First-principles data

## amorphous InGaZnO4 of low density (5.24 g/cm³), O atom (neighbours Ga at 1.89 Å (which has 3 O), Ga at 1.97 Å (4 O), In at 2.12 Å (5 O); 2.36 Å from the defect) at an O vacancy (charge +1; the missing O was bonded to 2 In, 1 Ga and 1 Zn; nearest metals Ga at 1.8 Å, Zn at 2.3 Å, In at 2.4 Å, In at 3.1 Å and Ga at 3.7 Å)
r2SCAN meta-GGA results
remark: a learned potential made the glass; this form is never the stable one in HSE06
net s spin on the atom (in its PAW sphere): 0.011 electrons
net p spin on the atom (in its PAW sphere): 0.053 electrons

## amorphous SiO₂ surface bearing 4.1 OH groups per nm², bis(acetylacetonato)dicarbonylruthenium adsorbed on a full inhibitor layer of (dimethylamino)trimethylsilane (bound by SiMe3(NMe2) + H* → SiC3H9* + C2H7N; 2.8 per nm²), surface cell area 1.45 nm², p = 10 Pa
transition-state theory on rev-vdW-DF2//r2SCAN+rVV10 results
remark: not checked against measurements; one patch of a glass that a learned potential made; the slab has a lower form; with estimated vibrations
log10 of the equilibrium fractional coverage by the intact molecule, ignoring reactions (250 °C): -8.6

## fluorinated alpha-Al₂O₃(0001), 15.3 F/nm², ligand transfer F* + BCl3 → Cl* + BFCl2, which hands Cl to a top Al atom (originally bonded to 3 O and 3 F; already with 2 Cl in place of as many F), cell area 1.37 nm²
r2SCAN+rVV10 results
remark: this method missed its lab check on barriers; a lower path may exist; a surface atom is also pulled from its site
activation barrier (from the adsorbed state): 2.07 eV
transition-state energy (relative to the separated reactants): 1.74 eV
reverse barrier (from the adsorbed products): 0.54 eV
overall barrier (largest rise from any state to a later one, desorption included): 2.07 eV

## polar Pca2₁ ZrO₂ with cation-site fractions of 3.12% Gd and 3.12% Nb, fully relaxed, one Zr₃₀GdNbO₆₄ SQS, uniform switching through the tetragonal P4_2/nmc structure
HSE06 on r2SCAN+rVV10 geometries results
remark: 4f levels left out
calculated band gap (at the transition state): 4.86 eV

## uncovered (0001) face of ruthenium, surface Ru atom (bonded to 9 Ru, and to C and Ga of the adsorbate; 0.1 Å above the adsorbate-free surface's top heavy atom; one of 3 alike) beside intact adsorbed GaMe3, adsorbate coverage of 0.99 per nm²
r2SCAN+rVV10 results
remark: at best metastable, as a reacted form is lower
shortest bond length Ru-Ru: 2.61 Å
longest bond length Ru-Ru: 2.83 Å
bond length Ru-C (to the adsorbate): 2.56 Å
bond length Ru-Ga (to the adsorbate): 2.58 Å

## H-covered Ge(110) with one adatom bound to each topmost Ge, etch step (*Ge)(*GeH)2GeH + HF(g) + H2O(g) → (*Ge)(*GeH)2GeF + H2(g) + H2O(g) (HF replacing H, with H2O as the proton's relay), in-plane cell area of 1.36 nm²
r2SCAN+rVV10 results
lower bound on the transition state's imaginary frequency: 728 cm-1

## amorphous HfO₂ bearing 6.7 OH groups per square nanometer, Hf atom (in C11H24HfN3; bonded to 3 N and 5 C, and to 2 O of the surface) of reacted HfCp(NMe2)3 (split into C9H17HfN2 (on O) and C2H7N (with H from the slab, with no bond to the surface)), adsorbate coverage of 0.84 per nm²
r2SCAN+rVV10 results
remark: one small patch, and a learned potential made the glass; other products may be lower
shortest bond length Hf-N: 2.09 Å
longest bond length Hf-N: 2.61 Å
shortest bond length Hf-C: 2.56 Å
longest bond length Hf-C: 2.67 Å
shortest bond length Hf-O (to the surface): 2.18 Å
longest bond length Hf-O (to the surface): 2.30 Å

## GeAsSe [Pnna], B on Se's site
HSE06 hybrid DFT results
transition level above valence band (+1/0): 0.39 eV
transition level below conduction band (+1/0): 1.91 eV
transition level above valence band (0/-1): 1.30 eV
transition level below conduction band (0/-1): 1.01 eV

## gaseous Ru(NMe2)3⁺, singlet, cation of: tris(dimethylamido)ruthenium
ωB97X-D3(BJ) results
Hirshfeld charge on the Ru atom: 0.56 e
least positive Hirshfeld charge on one dimethylamido ligand: 0.14 e
most positive Hirshfeld charge on one dimethylamido ligand: 0.17 e

## isolated Cl⁰–Os⁰ atom pair, lowest state found, E_int/Vnn, with Vnn the nuclear repulsion energy
scalar-relativistic r2SCAN results
remark: not checked against measurements; lacks spin-orbit coupling, which matters here
screening function (1 Å apart): 0.00697
screening function (1.1 Å apart): 0.00476
screening function (1.2 Å apart): 0.00319
screening function (1.3 Å apart): 0.00210
screening function (1.4 Å apart): 0.00132
screening function (1.5 Å apart): 0.000748

## V(NEtMe)4 adsorbed on bare Cu(111), non-dissociative adsorption, θ = 0.67 nm⁻²
r2SCAN+rVV10 results
net Bader charge on the adsorbate: 0.09 e
work function change on adsorption: -1.04 eV
magnitude of the adsorbate's Hirshfeld spin moment: 0.96 μB

## the reaction Co(EtCp)2* → Co(cyclo[C(CHCH3)CHCHCHCH])(EtCp)* + H* on Co(0001)
harmonic transition-state theory on RPBE//rev-vdW-DF2 results
log10 of the backward rate constant in s⁻¹ (300 °C, per site at unit coverages): 13.1
log10 of the reaction probability per collision from the gas (300 °C): -16.7

## c-silicon, Feᵢ–In(Si) complex, charge 0, spin 3/2, about C2v symmetry, nucleus: Si with 4 Si at 2.34 to 2.41 Å and 1 Fe at 2.78 Å, 2.78 Å from the atom with the most spin, mean of 4 alike
r2SCAN on HSE06 geometries results
remark: the isotropic part lacks core polarization
isotropic ²⁹Si hyperfine coupling a: -4.20 MHz
axial ²⁹Si hyperfine coupling b (A∥ = a + 2b): 0.66 MHz

## tetragonal tungsten disilicide (WSi₂) [I4/mmm], Ta(W)
r2SCAN meta-GGA results
remark: not checked against measurements; may not be converged with the cell's size
solution energy (against bulk Ta and bulk W): -0.23 eV

## O-site co-substituted BaTiO₃ perovskite (1 N + 1 F, 8-f.u. cell), stress-free monoclinic Cm phase, most stable ordering found, pseudocubic frame with a ≤ b ≤ c
r2SCAN+rVV10 results
remark: not checked against measurements; the cell is polar, so this may be a frozen ferroelectric's response; includes local shifts around the defects
ionic polarization from formal charges: 19.4 μC/cm²

## hydroxylated m-ZrO₂(1̄11) with 4.5 bridging OH groups per nm², reaction O-Zr(NMe2)3* + H2O → O-Zr(NMe2)2(OH)* + HNMe2 (co-reactant's ligand exchange; following O-H* + Zr(NMe2)4 → O-Zr(NMe2)3* + HNMe2; the grafted Zr is bonded to two O of the surface), surface supercell of 1.33 nm²
ωB97M-V//r2SCAN+rVV10 results
remark: r2SCAN+rVV10 missed its lab check on barriers; a higher saddle may lie on the way; the barrier may be largely the molecule's release from another site
activation barrier (from the adsorbed state): 1.33 eV
transition-state energy (relative to the separated reactants): 0.08 eV
reverse barrier (from the adsorbed products): 1.08 eV

## 4H-silicon carbide, Mn(Si), 4H polytype, charge +1, spin 1, on the hexagonal site of Si, about C3v symmetry, nucleus: Mn with 4 C at 1.91 to 1.92 Å, part of the defect and with the most spin
PBEsol on HSE06 geometries results
remark: transition-metal guests' couplings missed their lab check; may be spin-contaminated; the orbital term is left out, and may be large
isotropic ⁵⁵Mn hyperfine coupling a: -75.7 MHz
axial ⁵⁵Mn hyperfine coupling b (A∥ = a + 2b): 1.47 MHz

## Al(CH₃)₂ClI* → Al(CH₃)₂I* + Cl* on the Al-terminated θ-CuAl₂(001) surface
harmonic transition-state theory on r2SCAN+rVV10//rev-vdW-DF2 results
remark: the same calculation in rev-vdW-DF2 missed its lab check on barriers; a lower path, on which other bonds change too, may exist
log10 of the forward rate constant in s⁻¹ (200 °C): 5.3
log10 of the forward rate constant in s⁻¹ (300 °C): 6.5
log10 of the forward rate constant in s⁻¹ (400 °C): 7.4
log10 of the backward rate constant in s⁻¹ (300 °C, per site at unit coverages): 6.0

## CN on the mixed nitrogen/titanium-terminated TiN (100) surface
rev-vdW-DF2 results
shortest bond from adsorbate C to surface Ti: 2.30 Å
shortest bond from adsorbate N to surface Ti: 2.35 Å
C-N bond length within the adsorbate: 1.18 Å

## Ga vacancy with added 3 H near the interface of amorphous Al₂O₃ on amorphous InGaZnO₄, depth in a-InGaZnO₄ = 0.4 Å, relative to interface 1
HSE06 hybrid DFT results
remark: one site in one model; this method missed its lab check
isotropic O-17 hyperfine coupling of the atom with the most spin (charge state +1): -77.2 MHz

## beta-silicon nitride, O(N)–C(Si) complex, charge +1, Cs symmetry, local vibrational mode: the 2nd highest of 3
HSE06 at r2SCAN's lattice results
harmonic wavenumber: 1238 cm-1

## Si₂₈B₆P₄O₇₅ model of BPSG with three B and two P for every 14 Si, reaction P=O + H2O → P(OH)-OH of one molecule with one P=O bond, 3 typical bonds, averaged
r2SCAN on r2SCAN+rVV10 geometries results
remark: barely checked against measurements; the glass is a bond-switching model; probably about 0.2 eV too low, to judge by coupled cluster on molecules
transition-state energy (relative to the free gas and the empty glass): 1.06 eV

## reaction H2* + F* → HF* + H* on Ru/Si-terminated CsCl-type RuSi(110)
harmonic transition-state theory on RPBE//rev-vdW-DF2 results
log10 of the forward rate constant in s⁻¹ (200 °C, per site at unit coverages): 1.9
log10 of the forward rate constant in s⁻¹ (300 °C, per site at unit coverages): 3.7
log10 of the forward rate constant in s⁻¹ (400 °C, per site at unit coverages): 5.0
log10 of the backward rate constant in s⁻¹ (300 °C, per site at unit coverages): 7.3

## wurtzite AlN [P63mc], Mg on Al's site
HSE06 hybrid DFT results
remark: not checked against measurements
zero phonon line (electron capture at charge 0): 4.92 eV
relaxation energy (electron capture at charge 0): 0.70 eV
mean phonon energy (electron capture at charge 0): 76 meV
lower bound on the Huang Rhys factor (electron capture at charge 0): 9.2
classical barrier to nonradiative capture (electron capture at charge 0): 6.42 eV
emission peak if radiative (electron capture at charge 0): 4.23 eV